crystal & symmetry & theory & refractive index n (λ → ∞) & ε∞ & n at 589 nm & double refraction at long wavelengths & birefringence Δn at 589 nm & direct absorption edge (α = 1 μm⁻¹) [eV] \\
\hline
LiTl2TiBr6 & C2/m & r2SCAN+U+rVV10 shifted to the HSE06 gap & 2.10 & 4.41 & 2.19 & 0.014 & 0.021 & 3.46 \\